DFT results

compound  space group  system  method  remark  result
AlH(CH3)2F adsorbed on Al-terminated γ-TiAl(110)  -  -  rev-vdW-DF2  some starts fell apart, so it may be short-lived  net Bader charge on the adsorbate -0.95 e; work function change on adsorption (one adsorbate per 1.37 nm²) 0.20 eV; highest harmonic wavenumber of the adsorbate 3001 cm-1
SiO2 on the polar planes of SiC (4H polytype)  -  Si atom (bonded to 1 O at 1.64 Å and 3 C at 1.88 to 1.90 Å; 4.1 Å from the defect's centre; 0.7 Å into the 4H-SiC from the interface at the Si face (0001) of 4H-SiC) at interstitial H (charge +1; 4.5 Å into the 4H-SiC from the interface at the Si face (0001) of 4H-SiC) in a stack  PBEsol ΔSCF on HSE06 geometries  atoms' shifts narrowly missed their lab check; one small model of the interface; the frozen core made Si's shifts 12% too large in test molecules  core-level Si 2p binding-energy shift (relative to the same atom without the defect) 0.35 eV; initial-state part of the Si 2p shift (relative to the same atom without the defect) 0.36 eV; final-state (screening) part of the Si 2p shift (relative to the same atom without the defect) -0.01 eV
gaseous YCl3(NHMe2)  -  name: trichloro(dimethylamine)yttrium  ωB97M-V//ωB97X-D3(BJ)  -  Y 4d share of the extra electron's orbital in the relaxed anion 38 %; Y 5s share of the extra electron's orbital in the relaxed anion 34 %; share of the extra electron's orbital in the relaxed anion that lies outside the free atoms' occupied shells 22 %; root-mean-square radius of the extra electron's orbital in the relaxed anion 2.3 Å
[Cd(H2O)7]²⁺ + SO4²⁻ = [Cd(SO4)(H2O)5] + 2 H2O (aqueous)  -  ligand, in any protonation state: sulfate  ωB97M-V/C-PCM//B3LYP-D4 with no outer waters  the same calculation in ωB97M-V/SMD missed its lab check  log10 of the binding constant at 25 °C 16.2
α-Al2O3  -  complex of a C-on-O substitution and a C-on-O substitution, charge state +2  r²SCAN  such values missed their lab check  initial-state O 1s binding-energy shift from the perfect crystal (one atom 2.4 Å from the defect's centre) 0.84 eV; initial-state O 1s binding-energy shift from the perfect crystal (one atom 2.5 Å from the defect's centre, the 3rd highest in value of 3 sorts there) 0.67 eV; initial-state O 1s binding-energy shift from the perfect crystal (one atom 2.5 Å from the defect's centre, the 2nd highest in value of 3 sorts there) 0.97 eV; initial-state O 1s binding-energy shift from the perfect crystal (one atom 2.5 Å from the defect's centre, the highest in value of 3 sorts there) 1.14 eV; initial-state O 1s binding-energy shift from the perfect crystal (one atom 3.0 Å from the defect's centre) 1.41 eV; initial-state O 1s binding-energy shift from the perfect crystal (one atom 3.2 Å from the defect's centre) 1.04 eV
Si-terminated hexagonal MoSi2(10-11) with adsorbed HN(CH3)2  -  -  detailed balance with unit sticking on optB88-vdW//rev-vdW-DF2  the same calculation in rev-vdW-DF2 missed its lab check on binding energies  log10 of the desorption rate constant in s⁻¹ (200 °C) 4.6; log10 of the desorption rate constant in s⁻¹ (300 °C) 6.8; log10 of the desorption rate constant in s⁻¹ (400 °C) 8.2
pair of neutral Ar and As atoms in vacuum  -  lowest potential curve found, separated-atom asymptote set to zero  scalar-relativistic PBE0  not checked against measurements  interaction energy (1.1 Å apart) 73.13 eV; interaction energy (1.2 Å apart) 48.79 eV; interaction energy (1.3 Å apart) 32.55 eV; interaction energy (1.4 Å apart) 21.84 eV; interaction energy (1.5 Å apart) 14.81 eV; interaction energy (1.6 Å apart) 10.20 eV
Cu2O(100) with 5.6 bridging OH/nm² (model of native copper oxide)  -  reaction [C5H7O2]* + Ru(EtCp)2 → EtCp* + [C5H7O2]Ru(EtCp)* (Ru(EtCp)2 = bis(ethylcyclopentadienyl)ruthenium) at a full inhibitor layer of acetylacetone (enol) (bound by Hacac + OH* → C5H7O2* + H2O; 2.8 per nm²), 1.43 nm² periodic slab, gas held at 10 Pa  transition-state theory on rev-vdW-DF2//r2SCAN+rVV10  not checked against measurements; from a constrained structure, not a true saddle; the constraint may raise the top; with estimated vibrations  log10 of the rate constant of the reaction from the adsorbed state in s⁻¹ (250 °C) -18.2
a-HfSiO4  -  reaction Hf-O + H2 → Hf-H + H-O of one molecule with one Hf-O bond, single typical site: bond length 2.06 Å, Hf under attack with 6 O neighbors, departing O with 3 Hf neighbors and angles to the bond of 111° and 115°  r2SCAN+rVV10  this method missed its lab check on reaction energies; a learned potential made the glass; other bonds change too; the search is unsure in glasses with a metal; the attacked bond doesn't fully break  free energy of reaction (each gas at 1 bar, 25 °C) 1.76 eV; free energy of reaction (each gas at 1 bar, 400 °C) 2.26 eV; free energy of reaction (each gas at 1 bar, 900 °C) 2.93 eV
gas-phase reaction Ga(triaz) → Ga + triaz  -  triaz: 1,3-diisopropyltriazenido  PBE0-D3(BJ)  not checked against measurements  bond dissociation enthalpy at 298 K 318.4 kJ/mol; reaction entropy at 298 K and 1 bar 132 J/(mol K)
binding of the NO3⁻ anion to [Pb(H2O)6]²⁺ yielding [Pb(NO3)(H2O)4]⁺ + 2 H2O in water  -  ligand, in any protonation state: nitrate  r2SCAN-D4/SMD//B3LYP-D4 with 12 explicit outer waters  the same calculation in ωB97M-V/SMD missed its lab check; the method's mean absolute error on like measurements is 1.9 log units  log10 of the binding constant at 25 °C 0.7
ordered Hf0.5Zr0.5O2  Pc, monoclinic  complex of a F-on-O substitution and a Mg-on-Hf substitution, polar orthorhombic polymorph, (001) planes occupied alternately by hafnium and zirconium, defect of net charge -1 at the oxygen position 2.04 to 2.13 Å from 2 Hf and 2.17 Å from 1 Zr  r²SCAN  -  Bader charge of O (one atom 2.2 Å from the defect's centre) -1.34 e; Bader charge of O (one atom 2.4 Å from the defect's centre) -1.34 e; Bader charge of O (mean over 2 atoms 2.5 Å from the defect's centre) -1.34 e; Bader charge of O (one atom 2.8 Å from the defect's centre) -1.37 e; Bader charge of O (one atom 2.9 Å from the defect's centre) -1.32 e; Bader charge of Zr (one atom 3.0 Å from the defect's centre) 2.67 e
amorphous In-Ga-Zn oxide (In:Ga:Zn = 1:2:1)  -  O atom (bonded to 1 In, 2 Ga and 1 Zn; 3.33 Å from the defect) at an O vacancy (charge 0; the missing O was bonded to 1 In and 2 Ga; nearest metals In at 1.6 Å, Ga at 1.7 Å, Ga at 2.9 Å, In at 3.1 Å and Zn at 3.4 Å)  LAK on r2SCAN geometries  such values missed their lab check; a learned potential made the glass; includes a lasting rearrangement of the glass  quadrupole coupling C_Q of ¹⁷O -1.75 MHz
extra Ru atom in fluorosilicate glass (SiOF) with 7% F  -  defect charge 0, energetically preferred site of each cell, arithmetic mean over cells  DD-PBE0 on r2SCAN geometries  not checked against measurements; the glass is a bond-switching model  solution energy (against a free Ru atom) -0.01 eV
a-InGaZnO4 (cooling rate 270 K/ps)  -  O atom (neighbours Zn at 1.89 Å (which has 4 O), Zn at 1.95 Å (5 O), In at 2.02 Å (5 O); 3.09 Å from the defect) at an O vacancy (charge +2; the missing O was bonded to 1 In, 1 Ga and 2 Zn; nearest metals In at 2.4 Å, Zn at 2.4 Å, Ga at 2.6 Å, Zn at 3.0 Å and Zn at 3.2 Å)  r2SCAN ΔSCF  not checked against measurements; a learned potential made the glass; without the cell's charged background, about 0.2 eV higher per unit of positive charge  core-level O 1s binding-energy shift (relative to its element's mean in the defect-free film) -0.94 eV
a-W36Si54N10  -  rapidly cooled from the liquid state  PBEsol  a learned potential made the glass  density of states at the Fermi level 0.39 states/(eV atom)